HSE06 run on hexagonal lanthanum(III) oxide, H interstitial (Hᵢ), net spin moment: 0 μB for charge +1, 1 μB for charge 0 (remark: one charge is never the lowest (negative U); from an extrapolated curve; such values missed their lab check) finished: Franck–Condon energy EFC in final charge state 0, from the ground-state geometry of initial charge state +1 = 0.76 eV, Huang–Rhys factor on the q = 0 potential energy surface, starting from the q = +1 structure = 23
HSE06 run on wurtzite GaN (P63mc), Ru on Ga's site, net spin 1 μB at charge +2 and 0 μB at charge +1 (remark: such values missed their lab check) finished: Franck–Condon energy EFC in final charge state +2, from the ground-state geometry of initial charge state +1 = 0.47 eV, Huang–Rhys factor on the q = +2 potential energy surface, starting from the q = +1 structure = 8.1, ħΩ (charge +2, +2/+1 configuration coordinate) = 50 meV, Franck–Condon energy EFC in final charge state +1, from the ground-state geometry of initial charge state +2 = 0.48 eV, Huang–Rhys factor on the q = +1 potential energy surface, starting from the q = +2 structure = 8.2, ħΩ (charge +1, +2/+1 configuration coordinate) = 51 meV
r2SCAN run on β-trisilicon tetranitride (P6₃/m, No. 176), Si on the N site next to a N-site vacancy (Si_N–V_N), 3-fold Si-coordinated N site (mean distance 1.73 Å) and 3-fold Si-coordinated N site (mean distance 1.74 Å), total magnetic moment 1 μB for q = +1 and 0 μB for q = 0, metastable configuration for q = 0 (remark: such values missed their lab check) finished: Franck–Condon energy EFC in final charge state +1, from the ground-state geometry of initial charge state 0 = 0.87 eV, Huang–Rhys factor on the q = +1 potential energy surface, starting from the q = 0 structure = 15, ħΩ (charge +1, +1/0 configuration coordinate) = 49 meV, Franck–Condon energy EFC in final charge state 0, from the ground-state geometry of initial charge state +1 = 0.92 eV, Huang–Rhys factor on the q = 0 potential energy surface, starting from the q = +1 structure = 15, ħΩ (charge 0, +1/0 configuration coordinate) = 53 meV
DD-r2SCAN run on 4H-SiC (P63mc), As on Si's site next to a vacancy of C, on the hexagonal site of Si and the quasi-cubic site of C, net spin 0 μB at charge +3 and 1 μB at charge +2 (remark: the pair isn't bound at some charges; such values missed their lab check) finished: Franck–Condon energy EFC in final charge state +3, from the ground-state geometry of initial charge state +2 = 0.53 eV, Huang–Rhys factor on the q = +3 potential energy surface, starting from the q = +2 structure = 14, ħΩ (charge +3, +3/+2 configuration coordinate) = 33 meV, Franck–Condon energy EFC in final charge state +2, from the ground-state geometry of initial charge state +3 = 0.53 eV, Huang–Rhys factor on the q = +2 potential energy surface, starting from the q = +3 structure = 14, ħΩ (charge +2, +3/+2 configuration coordinate) = 33 meV
HSE06 run on diamond cubic Si (Fd-3m), Pd on Si's site, net spin 0 μB at charge +2 and 1 μB at charge +1 (remark: such values missed their lab check) finished: Franck–Condon energy EFC in final charge state +2, from the ground-state geometry of initial charge state +1 = 0.13 eV, Huang–Rhys factor on the q = +2 potential energy surface, starting from the q = +1 structure = 8.6, ħΩ (charge +2, +2/+1 configuration coordinate) = 15 meV, Franck–Condon energy EFC in final charge state +1, from the ground-state geometry of initial charge state +2 = 0.14 eV, Huang–Rhys factor on the q = +1 potential energy surface, starting from the q = +2 structure = 9.2, ħΩ (charge +1, +2/+1 configuration coordinate) = 15 meV
HISS run on sapphire (aluminium oxide), Rh interstitial (Rhᵢ), total magnetic moment 0 μB for q = +3 and 1 μB for q = +2, metastable configuration at q = +2 (remark: such values missed their lab check) finished: Franck–Condon energy EFC in final charge state +3, from the ground-state geometry of initial charge state +2 = 1.66 eV, Huang–Rhys factor on the q = +3 potential energy surface, starting from the q = +2 structure = 21, ħΩ (charge +3, +3/+2 configuration coordinate) = 73 meV, Franck–Condon energy EFC in final charge state +2, from the ground-state geometry of initial charge state +3 = 1.74 eV, Huang–Rhys factor on the q = +2 potential energy surface, starting from the q = +3 structure = 23, ħΩ (charge +2, +3/+2 configuration coordinate) = 69 meV
r2SCAN run on alpha-quartz silicon dioxide, K interstitial (Kᵢ), net spin moment: 0 μB for charge +1, 1 μB for charge 0 (remark: one charge is never the lowest (negative U); such values missed their lab check) finished: Franck–Condon energy EFC in final charge state +1, from the ground-state geometry of initial charge state 0 = 3.31 eV
DD-r2SCAN run on monoclinic zirconium oxide (P2₁/c, No. 14), Hg substituting for Zr (Hg_Zr), net spin moment: 0 μB for charge +2, 1 μB for charge +1 (remark: such values missed their lab check) finished: Franck–Condon energy EFC in final charge state +2, from the ground-state geometry of initial charge state +1 = 0.99 eV, Huang–Rhys factor on the q = +2 potential energy surface, starting from the q = +1 structure = 27, ħΩ (charge +2, +2/+1 configuration coordinate) = 30 meV, Franck–Condon energy EFC in final charge state +1, from the ground-state geometry of initial charge state +2 = 1.17 eV, Huang–Rhys factor on the q = +1 potential energy surface, starting from the q = +2 structure = 37, ħΩ (charge +1, +2/+1 configuration coordinate) = 27 meV
r2SCAN run on indium gallium zinc oxide (InGaZnO₄) (P2/m, No. 10), Rh substituting for Ga (Rh_Ga), no cation disorder, net spin moment per supercell 0 μB in charge state +2 and 1 μB in charge state +1 (remark: a lower electronic state was found; one charge would lose its carrier to a band; such values missed their lab check) finished: Franck–Condon energy EFC in final charge state +2, from the ground-state geometry of initial charge state +1 = 0.68 eV, Huang–Rhys factor on the q = +2 potential energy surface, starting from the q = +1 structure = 19, ħΩ (charge +2, +2/+1 configuration coordinate) = 27 meV, Franck–Condon energy EFC in final charge state +1, from the ground-state geometry of initial charge state +2 = 0.93 eV, Huang–Rhys factor on the q = +1 potential energy surface, starting from the q = +2 structure = 25, ħΩ (charge +1, +2/+1 configuration coordinate) = 31 meV
HSE06 run on monoclinic hafnium dioxide (P2₁/c, No. 14), S substituting for O (S_O), O site with 3 Hf ligands, mean bond length 2.08 Å, net spin moment 0 μB when the charge is +4 and 1 μB when it is +3, metastable geometry at charge +3 (remark: it has rearranged away from the named sites; the same atoms are lower as another defect; one charge is never the lowest (negative U); such values missed their lab check) finished: Franck–Condon energy EFC in final charge state +4, from the ground-state geometry of initial charge state +3 = 2.65 eV, Huang–Rhys factor on the q = +4 potential energy surface, starting from the q = +3 structure = 43, ħΩ (charge +4, +4/+3 configuration coordinate) = 59 meV, Franck–Condon energy EFC in final charge state +3, from the ground-state geometry of initial charge state +4 = 1.83 eV, Huang–Rhys factor on the q = +3 potential energy surface, starting from the q = +4 structure = 78, ħΩ (charge +3, +4/+3 configuration coordinate) = 21 meV
r2SCAN run on zinc-blende SiGe, H interstitial (Hᵢ), ordered compound, not a random alloy, M_tot(q = +1) = 0 μB, M_tot(q = 0) = 1 μB, q = 0 in a local, not global, energy minimum (remark: one charge is never the lowest (negative U); such values missed their lab check) finished: Franck–Condon energy EFC in final charge state +1, from the ground-state geometry of initial charge state 0 = 0.05 eV, Huang–Rhys factor on the q = +1 potential energy surface, starting from the q = 0 structure = 2.0, ħΩ (charge +1, +1/0 configuration coordinate) = 25 meV, Franck–Condon energy EFC in final charge state 0, from the ground-state geometry of initial charge state +1 = 0.05 eV, Huang–Rhys factor on the q = 0 potential energy surface, starting from the q = +1 structure = 2.0, ħΩ (charge 0, +1/0 configuration coordinate) = 23 meV
r2SCAN run on monoclinic gallia, C substituting for O (C_O), O site with 3 Ga ligands, mean bond length 1.91 Å, net spin moment 0 μB when the charge is +2 and 1 μB when it is +1, metastable geometry at charge +1 (remark: one charge is never the lowest (negative U); such values missed their lab check) finished: Franck–Condon energy EFC in final charge state +2, from the ground-state geometry of initial charge state +1 = 1.29 eV, Huang–Rhys factor on the q = +2 potential energy surface, starting from the q = +1 structure = 33, ħΩ (charge +2, +2/+1 configuration coordinate) = 34 meV, Franck–Condon energy EFC in final charge state +1, from the ground-state geometry of initial charge state +2 = 1.20 eV, Huang–Rhys factor on the q = +1 potential energy surface, starting from the q = +2 structure = 33, ħΩ (charge +1, +2/+1 configuration coordinate) = 31 meV
HSE06 run on cubic BAs (F-43m), Co on B's site, net spin 2 μB at charge 0 and 3 μB at charge -1 (remark: such values missed their lab check) finished: Franck–Condon energy EFC in final charge state 0, from the ground-state geometry of initial charge state -1 = 0.07 eV, Huang–Rhys factor on the q = 0 potential energy surface, starting from the q = -1 structure = 3.3, ħΩ (charge 0, 0/-1 configuration coordinate) = 22 meV, Franck–Condon energy EFC in final charge state -1, from the ground-state geometry of initial charge state 0 = 0.09 eV, Huang–Rhys factor on the q = -1 potential energy surface, starting from the q = 0 structure = 3.7, ħΩ (charge -1, 0/-1 configuration coordinate) = 23 meV
r2SCAN run on germanium (Ge), vacancy next to a F interstitial (V_Ge–Fᵢ), net spin moment: 0 μB for charge +1, 1 μB for charge 0 (remark: one charge would lose its carrier to a band; such values missed their lab check) finished: Franck–Condon energy EFC in final charge state +1, from the ground-state geometry of initial charge state 0 = 0.06 eV, Huang–Rhys factor on the q = +1 potential energy surface, starting from the q = 0 structure = 7.0, ħΩ (charge +1, +1/0 configuration coordinate) = 9 meV, Franck–Condon energy EFC in final charge state 0, from the ground-state geometry of initial charge state +1 = 0.08 eV, Huang–Rhys factor on the q = 0 potential energy surface, starting from the q = +1 structure = 9.1, ħΩ (charge 0, +1/0 configuration coordinate) = 9 meV
r2SCAN run on aluminium nitride (AlN), Zr substituting for Al (Zr_Al), net spin moment: 0 μB for charge +1, 1 μB for charge 0 (remark: such values missed their lab check) finished: Franck–Condon energy EFC in final charge state +1, from the ground-state geometry of initial charge state 0 = 0.78 eV, Huang–Rhys factor on the q = +1 potential energy surface, starting from the q = 0 structure = 16, ħΩ (charge +1, +1/0 configuration coordinate) = 41 meV, Franck–Condon energy EFC in final charge state 0, from the ground-state geometry of initial charge state +1 = 0.73 eV, Huang–Rhys factor on the q = 0 potential energy surface, starting from the q = +1 structure = 16, ħΩ (charge 0, +1/0 configuration coordinate) = 39 meV
r2SCAN+rVV10 with HSE06 band edges run on In₃AlAs₄ (P-43m, No. 215), Ni interstitial (Niᵢ), alloy with ordered site occupancies (remark: a lower state may be missing; unreliable, as a larger cell changes the relaxation energy greatly) finished: lattice reorganization energy λ (h⁺ capture, initial q = 0) = 0.15 eV, average vibrational quantum for hole capture by a center of charge 0 = 24 meV